DFT results

Q: What does RPBE give for the C_S-V_S complex in 2H-tungsten disulfide [P63/mmc, No. 194] (2H polytype, experimental lattice parameters, -1 charge state, Cs with near-C3v symmetry)?
A: The mean distance from C to 3 W neighbours (for the defect's C) is 1.980 Å.